r2SCAN on r2SCAN+rVV10 geometries run on amorphous HfO2 with 6.7 OH per nm², C atom (bonded to H, O and 2 C) of intact adsorbed AlMe2(OiPr), coverage 0.84 per nm² (remark: one small patch, and a learned potential made the glass) finished: Bader charge of C (ground state) = 0.57 e, Bader charge of C (with the core hole, counting its charge) = -0.55 e, adsorbate's gain of Bader electrons with the core hole (which overstates the charge transfer) = 0.13
r2SCAN run on quartz (SiO2) (No. 154), K_i–C_Si pair, charge +1, atom: C with 4 O at 1.36 to 1.43 Å and 1 K at 2.95 Å, part of the defect finished: Bader charge of C (ground state) = 2.31 e
r2SCAN on r2SCAN+rVV10 geometries run on clean NiAl(110) slab, C atom (bonded to 3 H and Si; one of 3 alike) of intact adsorbed SiMe3(OMe), surface coverage 1.08 nm⁻² finished: Bader charge of C (ground state) = -0.78 e, range of the initial-state C 1s shifts over the like atoms (highest less lowest) = 0.30 eV
r2SCAN on r2SCAN+rVV10 geometries run on Mo(110) slab with a p(2×1) array of O adatoms in threefold-coordinated hollows (½ monolayer), C atom (in C2H5S; bonded to 2 H, C and S) of reacted EtSH (split into C2H5S (on Mo) and H (on Mo)), surface coverage 0.89 nm⁻² (remark: other products may be lower) finished: Bader charge of C (ground state) = -0.09 e, Bader charge of C (with the core hole, counting its charge) = -1.08 e, adsorbate's gain of Bader electrons with the core hole (which overstates the charge transfer) = 0.67
r2SCAN on r2SCAN+rVV10 geometries run on clean Rh(111) surface, C atom (bonded to 2 C and 2 Co) of intact adsorbed dicobalt hexacarbonyl tert-butylacetylene, surface coverage 1.01 nm⁻² (remark: at best metastable, as a reacted form is lower) finished: Bader charge of C (ground state) = -0.19 e, Bader charge of C (with the core hole, counting its charge) = -1.17 e, adsorbate's gain of Bader electrons with the core hole (which overstates the charge transfer) = 0.96
r2SCAN on r2SCAN+rVV10 geometries run on fully H-covered Si(110) (one terminal H per top Si), C atom (in C2H5; bonded to 2 H and C, and to Si of the surface) of reacted C2H4 (turned into C2H5 (with H from the slab, on Si)), surface coverage 0.80 nm⁻² (remark: other products may be lower) finished: Bader charge of C (ground state) = -0.66 e, Bader charge of C (with the core hole, counting its charge) = -1.38 e, adsorbate's gain of Bader electrons with the core hole (which overstates the charge transfer) = 0.32
r2SCAN run on bixbyite In2O3, Ga_In–C_O pair, charge +2, on the In site with 6 O at 2.13 to 2.23 Å, atom: C with 2 O at 1.28 Å and 1 Ga at 1.90 Å, part of the defect finished: Bader charge of C (ground state) = 1.27 e
r2SCAN on r2SCAN+rVV10 geometries run on O/TiN(111) (1 ML in bulk-continuation N sites, 1/3 of the O present as OH), C atom (in C5H14AlO; bonded to 3 H and Al; one of 2 alike) of reacted AlMe2(OiPr) (turned into C5H14AlO (with H from the slab, on O)), surface coverage 1.08 nm⁻² (remark: an idealized termination; other products may be lower; the hole is probably overscreened in this small cell) finished: Bader charge of C (with the core hole, counting its charge) = -1.38 e, adsorbate's gain of Bader electrons with the core hole (which overstates the charge transfer) = 0.34
r2SCAN on r2SCAN+rVV10 geometries run on Si0.5Ge0.5(100) with every Si–Ge dimer saturated by OH (on Si) and H (on Ge), adjacent dimers in a row oppositely oriented, C atom (in C2H4O2; bonded to 3 H and C) of reacted acetic acid (inserted into a surface Ge-Si bond), surface coverage 0.82 nm⁻² (remark: one random arrangement of the alloy; other products may be lower) finished: Bader charge of C (ground state) = -0.01 e, Bader charge of C (with the core hole, counting its charge) = -1.10 e, adsorbate's gain of Bader electrons with the core hole (which overstates the charge transfer) = 0.26
r2SCAN on r2SCAN+rVV10 geometries run on AlN(0001) slab with a mixed top termination of 75% Al–NH2 and 25% Al–NH3, C atom (in C2H3O2, which has no bond to the surface; bonded to 2 O and C) of reacted acetic acid (split into C2H3O2 (with no bond to the surface) and H (on N)), surface coverage 1.00 nm⁻² (remark: the slab has an unscreened polarization field; other products may be lower) finished: Bader charge of C (ground state) = 1.67 e, Bader charge of C (with the core hole, counting its charge) = 0.47 e, adsorbate's gain of Bader electrons with the core hole (which overstates the charge transfer) = 0.13
r2SCAN on r2SCAN+rVV10 geometries run on Ir(111)-(2×2) with 0.25 ML of O in fcc sites, C atom (bonded to 2 H, O and C) of intact adsorbed EtOH, surface coverage 0.98 nm⁻² finished: Bader charge of C (ground state) = 0.41 e, Bader charge of C (with the core hole, counting its charge) = -0.63 e, adsorbate's gain of Bader electrons with the core hole (which overstates the charge transfer) = 0.32
r2SCAN on r2SCAN+rVV10 geometries run on clean Ru(0001) surface, C atom (in CO; bonded to O, and to Ru of the surface) of the adsorbed product of the step Ni(CO)4 → Ni(CO)3* + CO*, surface coverage 0.99 nm⁻² (remark: the product may have lower forms) finished: Bader charge of C (ground state) = 0.90 e, Bader charge of C (with the core hole, counting its charge) = 0.22 e, adsorbate's gain of Bader electrons with the core hole (which overstates the charge transfer) = 1.09
r2SCAN on r2SCAN+rVV10 geometries run on hydroxylated β-Ga2O3(010) (5.8 terminal OH/nm², 5.8 bridging OH/nm²), C atom (in C6H6N; bonded to H and 2 C; one of 5 alike) of the adsorbed product of the step OH* + aniline → NHPh* + H2O, surface coverage 0.73 nm⁻² (remark: the product may have lower forms) finished: Bader charge of C (ground state) = 0.00 e, Bader charge of C (with the core hole, counting its charge) = -1.26 e, adsorbate's gain of Bader electrons with the core hole (which overstates the charge transfer) = 0.14, range of the initial-state C 1s shifts over the like atoms (highest less lowest) = 0.23 eV
r2SCAN run on Ta (No. 229), C in an interstitial site at the coherent twin boundary with (112) twin plane, with an in-plane translation away from the ideal structure finished: Bader charge of C (on the lowest site in the fault) = -2.00 e, distance from C to its nearest atom (on the lowest site in the fault) = 2.028 Å, Bader charge of C (far from the fault) = -1.97 e, distance from C to its nearest atom (far from the fault) = 1.976 Å, relaxation volume (far from the fault) = 8.6 Å³
r2SCAN on r2SCAN+rVV10 geometries run on NH2/NH-terminated β-Si3N4(0001) with 6.0 NH2 nm⁻² and 6.0 NH nm⁻², C atom (in C3H12HfN3; bonded to 3 H and N) of the adsorbed product of the step N-Hf(NH2)(NEtMe)2* + NH3 → N-Hf(NH2)2(NEtMe)* + HNEtMe (earlier: Hf(NEtMe)4 binds at N-H and loses NEtMe as HNEtMe, then NH3 replaces the grafted group's NEtMe with NH2, releasing HNEtMe), surface coverage 0.67 nm⁻² (remark: the product may have lower forms) finished: Bader charge of C (ground state) = 0.37 e, Bader charge of C (with the core hole, counting its charge) = -0.77 e, adsorbate's gain of Bader electrons with the core hole (which overstates the charge transfer) = 0.12
r2SCAN on r2SCAN+rVV10 geometries run on pristine α-Al2O3(0001), C atom (bonded to H, C and S; C-C 1.36 Å, C-S 1.71 Å) of intact adsorbed thiophene, surface coverage 0.73 nm⁻² finished: Bader charge of C (ground state) = -0.28 e, Bader charge of C (with the core hole, counting its charge) = -1.25 e, adsorbate's gain of Bader electrons with the core hole (which overstates the charge transfer) = 0.12
r2SCAN run on 4H-SiC, V_C–O_C pair, 4H polytype, charge state 0, at the C site with 4 Si neighbors at 1.89 Å and the C site with 4 Si neighbors at 1.88–1.90 Å (remark: the vacancy's electrons may be shared out unevenly) finished: Bader charge of C (one atom 3.7 Å from the defect's centre) = -2.74 e, Bader charge of C (mean over 2 atoms 4.0 Å from the defect's centre) = -2.71 e, Bader charge of C (one atom 4.1 Å from the defect's centre) = -2.68 e, Bader charge of C (mean over 2 atoms 4.3 Å from the defect's centre) = -2.74 e, Bader charge of C (one atom 4.7 Å from the defect's centre) = -2.71 e
r2SCAN on r2SCAN+rVV10 geometries run on bare (010) surface of NiSi (space group Pnma, b < a and b < c), C atom (in C2F3O; bonded to 3 F and C) of reacted CF3COOH (split into OH (on Si) and C2F3O (on Ni and Si)), surface coverage 0.89 nm⁻² (remark: the thin slab distorts; the surface is metastable, as it has a lower form; other products may be lower) finished: Bader charge of C (ground state) = 1.80 e, Bader charge of C (with the core hole, counting its charge) = 0.79 e, adsorbate's gain of Bader electrons with the core hole (which overstates the charge transfer) = 0.62
r2SCAN on r2SCAN+rVV10 geometries run on adsorbate-free CoSi2(111) cut to expose an intact Si-Co-Si sandwich layer, C atom (in C3H5O; bonded to 2 H and 2 C) of reacted EtCOOH (split into C3H5O (on Co and Si) and OH (on Si)), surface coverage 0.91 nm⁻² (remark: other products may be lower) finished: Bader charge of C (ground state) = 0.06 e, Bader charge of C (with the core hole, counting its charge) = -1.08 e, adsorbate's gain of Bader electrons with the core hole (which overstates the charge transfer) = 0.58
r2SCAN on r2SCAN+rVV10 geometries run on clean W(110) surface, C atom (bonded to 3 H and Si; one of 3 alike) of intact adsorbed SiMe3(NMe2), surface coverage 0.88 nm⁻² (remark: the hole is probably overscreened in this small cell; a charge-transfer final state, so the main line may lie higher) finished: Bader charge of C (with the core hole, counting its charge) = -1.42 e, adsorbate's gain of Bader electrons with the core hole (which overstates the charge transfer) = 0.55
r2SCAN on r2SCAN+rVV10 geometries run on clean C54 TiSi2(001) surface, C atom (in C2H6N; bonded to 3 H and N; one of 2 alike) of reacted Ta(NMe2)5 (split into C8H24N4Ta (on Si and Ti) and C2H6N (on Ti)), surface coverage 0.64 nm⁻² (remark: the thin slab distorts; the surface is metastable, as it has a lower form; other products may be lower) finished: Bader charge of C (ground state) = 0.33 e, Bader charge of C (with the core hole, counting its charge) = -0.78 e, adsorbate's gain of Bader electrons with the core hole (which overstates the charge transfer) = 0.51, range of the initial-state C 1s shifts over the like atoms (highest less lowest) = 0.11 eV
r2SCAN run on monoclinic ZrO2, H_i–C_O pair, charge -1, on the O site with 4 Zr at 2.15 to 2.27 Å, atom: C with 1 H at 1.10 Å, 4 Zr at 2.19 to 2.26 Å and 5 O at 2.67 to 2.80 Å, part of the defect finished: Bader charge of C (ground state) = -1.49 e